r2SCAN+rVV10 run on vitreous GeS2, reaction Ge-S + NH3 → Ge-NH2 + H-S of one molecule with one Ge-S bond, at one 2.23 Å bond picked as typical, with the attacked Ge bonded to 4 S, and the leaving S to 2 Ge at an angle of 109° to the bond, before the molecule comes (remark: a learned potential made the glass) finished: Bader charge on the attacked Ge atom = 1.39 e, Bader charge of the leaving sulfur = -0.69 e
BEEF-vdW on rev-vdW-DF2 geometries run on unmodified GaN (10-10) surface, ordered monolayer of the phosphonic acid C6H2F5O3P (R-PO(OH)2 → RPO3H* + H*, R = pentafluorophenyl, H* on a surface anion), 4.06 molecules per nm², 2 per cell (remark: this kind of calculation missed its lab check; such changes were mostly too negative; protons moved, so the layer isn't quite the equation's product) finished: ΔWF upon coating (vacuum-level offset, band bending not included) = 1.90 eV
r2SCAN on HSE06 geometries run on theta-Al2O3 (C2/m), interstitial H next to interstitial H, charge +1, spin 1/2, about C1 symmetry, nucleus: O with 4 Al at 1.82 to 2.00 Å, 2.25 Å from the atom with the most spin (remark: this charge is never the stable one; in a test radical the isotropic part was over 25% off the all-electron value) finished: ¹⁷O Fermi contact term = -24.4 MHz, axial component of the ¹⁷O hyperfine tensor, (A∥ − A_iso)/2 = -5.35 MHz
r2SCAN meta-GGA run on amorphous gallium-zinc oxide (2:1 Ga:Zn), O atom (bonded to 3 Ga; 3.40 Å from the defect) at an O vacancy holding one H (charge -1; as H on metal; the missing O was bonded to 2 Ga and 1 Zn; nearest metals Ga at 1.6 Å, Zn at 1.8 Å, Ga at 3.1 Å, Zn at 3.4 Å and Ga at 3.5 Å) (remark: not checked against measurements; a learned potential made the glass; metals trap two of the electrons; without the cell's charged background, about 0.2 eV higher per unit of positive charge; with the core hole its sign may differ) finished: O 1s BE shift (initial state only) vs. mean O BE of the defect-free film = -0.23 eV, initial-state O 1s core-level binding energy shift relative to the same atom in the defect-free structure = -0.20 eV
HSE06 hybrid DFT run on 4H-carborundum (#186), H_i–Ti_Si, on the quasi-cubic site of Si, net spin 1 μB at charge 0 and 0 μB at charge -1, in a metastable form at charge 0 (remark: one charge is never the lowest (negative U); such values missed their lab check) finished: Franck–Condon shift dFC in charge state 0, from the geometry of charge state -1 = 0.37 eV, SHR in charge state 0, from the geometry of charge state -1 = 7.1, accepting-mode phonon energy ħΩ for charge state 0, along the 0/-1 configuration coordinate = 45 meV, Franck–Condon shift dFC in charge state -1, from the geometry of charge state 0 = 0.50 eV, SHR in charge state -1, from the geometry of charge state 0 = 8.6, accepting-mode phonon energy ħΩ for charge state -1, along the 0/-1 configuration coordinate = 52 meV
r2SCAN+rVV10 run on CO adsorbed on bare diamond(100), with symmetric dimers (2×1), coverage 0.99 per nm², intact (remark: a lower magnetic state wasn't used) finished: Q_Bader(adsorbate), net = 0.07 e, vacuum energy level shift on adsorption = 0.36 eV
HSE06 ΔSCF on r2SCAN geometries run on amorphous indium-zinc oxide (1:5 In:Zn), metal with a share of the trapped electrons at an O vacancy (charge 0) (remark: not checked against measurements; a learned potential made the glass; some sites may ionize in a larger cell; some sites include a lasting rearrangement of the glass) finished: ΔEB(In 3d) relative to the In average in the defect-free film (mean of 11 sites where the atom is In) = -0.33 eV, ΔEB(In 3d) relative to the In average in the defect-free film (minimum of 11 In sites) = -1.18 eV, In 3d core-level binding energy shift relative to the In average in the defect-free film (maximum over 11 sites where the atom is In) = 0.11 eV, dispersion (1 s.d.) of indium 3d core-level shifts among the 11 such sites occupied by indium = 0.36 eV, average In 3d binding energy shift of the 5 In atoms coordinated by 3 O, with respect to the In average in the defect-free film = -0.16 eV, average In 3d binding energy shift of the 5 In atoms coordinated by 4 O, with respect to the In average in the defect-free film = -0.48 eV
TASK on r2SCAN+rVV10 geometries run on rhenium-doped 2H-MoTe2 (P63/mmc) at a doping level of 2.6×10²⁰ atoms/cm³ (2% Mo-site substitution), bulk layered crystal, periodic array of neutral dopants, at the undoped r2SCAN+rVV10 lattice, site symmetry mm2, no spin-orbit coupling (remark: not checked against measurements; another form is close in energy, and other methods may prefer it) finished: energy shift of the top of the valence band on doping, with the cores of the host atoms lined up = -0.011 eV, band-unfolding weight of the VBM state = 99 %, fraction of the valence band edge state on rhenium = 2.3 %, spin splitting at the top of the valence band (E_minority − E_majority) = 0.016 eV, CBM energy of the doped crystal relative to the pristine CBM, after alignment at the host cores = -0.007 eV, spectral weight PKm(k) of the conduction band edge state = 93 %
r2SCAN-D4/SMD//B3LYP-D4 run on the aqueous cleavage of the Si-H bond of SiH(SiH3)2-H (a cluster model of silicon) by F⁻, no further explicit waters, etchant at 1 mol/L, associative path (remark: this method missed its lab check; rough, as its top isn't a saddle; with so few waters the barrier may be far off) finished: Δ‡G at 25 °C (greatest increase from the reactants or any preceding local minimum) = 91.7 kJ mol⁻¹, common logarithm of the transition-state theory (TST) rate per bond per second in 1 molar etchant at 25 °C = -3.3
HSE06 hybrid DFT run on interstitial O in amorphous In-Ga-Zn oxide (In:Ga:Zn = 1:1:2), at a site where it rests at charge 0 as a peroxide ion, with O bonded to Ga at 1.97 Å, Ga at 2.05 Å, and O bonded to Ga at 1.92 Å, Zn at 1.95 Å (remark: a learned potential made the glass; not checked against measurements, and a related check on crystals missed; a single hole may be bound too weakly; one site in one model; includes a lasting rearrangement of the glass; a lower form of another sort isn't counted) finished: E_CBM - E(2−/−) = 1.50 eV, E(2−/−) - E_VBM = 1.01 eV
BEEF-vdW on rev-vdW-DF2 geometries run on unmodified gold (111), ordered monolayer of the amine C18H39N (R-NH2 → RNH2*, R = octadecyl), 5.49 molecules per nm², 2 per cell (remark: not checked against measurements; without the herringbone reconstruction) finished: work function of the bare surface = 5.37 eV
r2SCAN with semicore states run on amorphous indium gallium zinc oxide with an atomic ratio of In:Ga:Zn = 2:1:2, Ga atom (bonded to 5 O at 1.83 to 2.09 Å), defect-free, quenched sample 7 (remark: such values missed their lab check; a learned potential made the glass) finished: quadrupole interaction constant C_Q of the ⁷¹Ga nucleus = -20.5 MHz
DD-r2SCAN run on wurtzite aluminium nitride, Zn_Al–Mg_Al, in its lowest form at each charge (remark: not checked against measurements) finished: acceptor ionization energy (−/0) = 1.06 eV, pressure coefficient of the (0/-1) transition level relative to the valence band maximum = -3 meV/GPa, pressure derivative of the (0/-1) level depth below the conduction-band minimum = 47 meV/GPa
r2SCAN on r2SCAN+rVV10 geometries run on HfS2 (P-3m1) with As replacing 2.08% of the S atoms, i.e. 6.2×10²⁰ As atoms per cm³, bulk layered crystal, periodic array of neutral dopants, at the undoped r2SCAN+rVV10 lattice, no spin-orbit coupling (remark: not checked against measurements; the valence band edge is ill-defined) finished: calculated mean energy of the second-lowest minority-spin in-gap impurity band relative to the VBM = 0.63 eV, calculated minimum of the second-lowest minority-spin dopant-induced band in the gap relative to the valence band maximum = 0.56 eV, calculated second-lowest minority-spin in-gap impurity band, top above E_VBM = 0.69 eV, occupation of the second-lowest minority-spin in-gap impurity band = 0.0 %, localization on As of the next-to-lowest minority-spin impurity band in the gap = 33 %, fraction of the second-lowest minority-spin in-gap impurity band localized on the neighbors of As = 21 %
PBEsol ΔSCF on r2SCAN+rVV10 geometries run on hydroxylated anatase TiO2(001) at a terminal OH coverage of 4.7 nm⁻², C atom (in C7H20NSi, which has no bond to the surface; bonded to 3 H and C; 4.3 Å above the adsorbate-free surface's top heavy atom) of reacted SiMe3(NEt2) (turned into C7H20NSi (with H from the slab, with no bond to the surface)), coverage 0.78 per nm² (remark: its lab check passed, but had no case like this; the real surface's full reconstruction is left out; other products may be lower) finished: C 1s binding energy (referenced to the vacuum level of the adsorbate-free surface, calibrated to one measured line) = 291.63 eV
r2SCAN meta-GGA run on added nitrogen atom in amorphous Ta75Si25, in one cell, at the most stable site, with nearby atoms Ta 2.11, Ta 2.14, Ta 2.15, Ta 2.18, Ta 2.22, Ta 2.32 Å away (remark: a learned potential made the glass) finished: vibrational frequency ν_min of N (lowest of 3 modes, fixed host) = 457 1/cm, second-highest of the three vibrational frequencies of N in the frozen host = 542 1/cm, highest of the three local vibrational mode (LVM) frequencies of N in the frozen host = 604 1/cm